Simulation summary

Task: estimate the r2SCAN+U result for Be3Fe2Si6O18 in P6/mcc.
Answer: net magnetization 0.00 μB/atom

Task: estimate the linear response in r2SCAN result for Sc2O in I4_1/amd.
Answer: λ 0.27

Q: What does r2SCAN+U, with HSE06's ε∞ give for NiNb2O6 in P42/mnm?
A: The highest zone-centre vibrational frequency including the LO shift is 857 cm-1.

Q: What does r2SCAN, with independent particles give for MnRuSn in Pnma?
A: The imaginary part of the film's refractive index at 193 nm is 2.23, the n (film, λ = 193 nm) is 1.80 and the thickness for OD 3 at 193 nm is 48 nm.

Task: estimate the HSE06 result for BPH2 in P3m1.
Answer: theoretical E_gap 4.38 eV

Task: estimate the Boltzmann equation in PET-MAD, on a structure that the potential relaxed and DFT didn't result for SrMg2TeO6 in C2/m (temperature: 300).
Answer: relative coherence contribution to the lattice thermal conductivity at 300 K (BTE, machine-learned potential) 3.22 %, MLIP-BTE ratio of four-phonon to total scattering for heat-conducting modes at T = 300 K 3.8 %, κ-weighted median phonon MFP (MLIP, BTE, 300 K) 19.8 nm, κph(300 K) along a from Boltzmann transport with a machine-learned force field 9.88 W m⁻¹ K⁻¹, b-axis lattice thermal conductivity at 300 K (machine-learned interatomic potential, phonon BTE) 7.58 W m⁻¹ K⁻¹ and c-axis phonon thermal conductivity κph at T = 300 K (Boltzmann transport equation, MLFF) 5.70 W m⁻¹ K⁻¹

Task: estimate the r2SCAN+rVV10 result for LiCd5As3Se in Ibca.
Answer: volume 24.7 Å³ per atom

Q: What does r2SCAN give for Li3P in Fm-3m?
A: The ρ_calc is 1.64 g/cm^3 and the energy relative to competing phases is 39 meV atom⁻¹.
In experiments on Li3P (Na3As type, P63/mmc), the density is 1.43 g/cm³ (298 K).

Q: What does r2SCAN give for a (001) slab of Cu3TaTe4 in I-4c2?
A: The IP is 4.78 eV.

Q: What does r2SCAN with the coupling to phonons give for Sr4CdSi7 in P-6m2 (spin-orbit: if heavy)?
A: The electronic heat capacity coefficient calculated with r2SCAN, after any correction for spin-orbit interaction is 19.28 mJ/(mol K²).

Q: What does r2SCAN, static, by perturbation theory give for K2TeSe2 in Cmc2_1?
A: The powder average of the second-order non-linear coefficient d at zero frequency is 459.62 pm/V and the max. static d_eff (all polarizations parallel) is 770.20 pm/V.

Q: What does HSE06 give for BaPbZrPoO6 in C2/c?
A: The heat of formation is -2.12 eV atom⁻¹.

Q: What does r2SCAN+U give for Cu2Si2O5 in I4/mmm?
A: The ρ_calc is 2.92 g/cm^3 and the energy relative to competing phases is 97 meV atom⁻¹.

Q: What does HSE06 with spin-orbit coupling where it matters, at 300 K give for c-Zr3N4 in I-43d?
A: The HSE06 electron DOS mass is 0.64 m_0.

Q: What does r2SCAN give for Y4NiAu3 in Pmm2?
A: The net magnetization is 0.00 μB/atom.

Q: What does Boltzmann equation in r2SCAN give for Mg5Al6O14 in P2/m (temperature: 300)?
A: The avg. lattice thermal conductivity (LTC) at 300 K with the r2SCAN meta-GGA is 13.0 W m⁻¹ K⁻¹, the 300 K lattice thermal conductivity (LTC) in the lowest-κ direction from r2SCAN Boltzmann transport calculations is 9.06 W m⁻¹ K⁻¹, the κL,max/κL,min at 300 K (r2SCAN, BTE) is 2.22, the r2SCAN BTE mode-averaged phonon linewidth normalized by frequency at 300 K is 1.43 % and the Wigner coherence term as a fraction of the total lattice thermal conductivity at 300 K (r2SCAN, Boltzmann transport) is 7.97 %.

Task: estimate the r2SCAN result for YSiHBrF3 in Pm.
Answer: net magnetization 0.00 μB/atom

Task: estimate the G0W0 from r2SCAN result for Ba2HfTiO6 in P4/mmm (gap: G0W0).
Answer: theoretical Eg^dir (G0W0, no excitonic effects) 3.81 eV

Task: estimate the r2SCAN result for Cs2TlAs3P4 in Cc.
Answer: electronic dielectric permittivity εel (r2SCAN meta-GGA) 5.87

Task: estimate the HSEsol result for AgNiCoO4 in P21.
Answer: theoretical E_gap 2.17 eV

Q: What does r2SCAN give for Sc7O6N in R-3?
A: The heat of formation is -3.02 eV atom⁻¹.

Q: What does phonons alone in r2SCAN, at 300 K give for Zr4B6S in P-6m2?
A: The electron λ_mfp (300 K, r2SCAN) is 30.7 nm.

Task: estimate the HSE06 result for CePd6O8 in Pm-3.
Answer: theoretical E_gap 0.53 eV

Q: What does Meep, on r2SCAN give for PrTa2Si2C in P4/mmm?
A: The WGP extinction ratio at λ = 365 nm is 34.4 dB and the transmittance of the wire-grid polarizer at 365 nm is 64 %.

Q: What does r2SCAN+rVV10 give for HgCd3S4 in P-43m?
A: The ρ_calc is 5.49 g/cm^3, the energy relative to competing phases is 15 meV atom⁻¹ and the cohesive energy per atom is 2.76 eV atom⁻¹.

Q: What does r2SCAN+rVV10 give for PbTe in P6_3/mmc?
A: The ρ_calc is 8.07 g/cm^3 and the cohesive energy per atom is 3.27 eV atom⁻¹.
Experimentally, PbTe (Fm-3m) has a cohesive energy of 465 kJ/mol (heats of formation). Experimentally, PbTe (rock-salt, Fm-3m) has a density of 8.24 g/cm³.

Q: What does r2SCAN give for a (001) slab of YPS in Pnma?
A: The IP is 5.68 eV.

Task: estimate the HSE06 result for PbSnS2 in R3m.
Answer: theoretical minimum vertical gap between the valence and conduction bands 0.48 eV

Q: What does r2SCAN+rVV10 give for Y2MgZrS6 in P2_1/c?
A: The elastic shear modulus is 38 GPa and the elastic modulus is 98 GPa.

Task: estimate the r2SCANh result for Li5Sc4NbRh4CdSn5 in I-4.
Answer: static dielectric constant ε0 28.7

Q: What does r2SCAN give for VO2 in P-3m1?
A: The ρ_calc is 4.08 g/cm^3, the energy relative to competing phases is 216 meV atom⁻¹, the cohesive energy per atom is 5.87 eV atom⁻¹ and the total DOS at the Fermi energy is 0.58 per eV per atom.
In the lab, VO2 (P21/c) shows a density of 4.65 g/cm³. In the lab, VO2 (P21/c) shows a cohesive energy of 5.96 eV per atom (heats of formation).

Q: What does PBEsol give for NaAlZr6N8 in P3m1?
A: The volume is 12.0 Å³ per atom.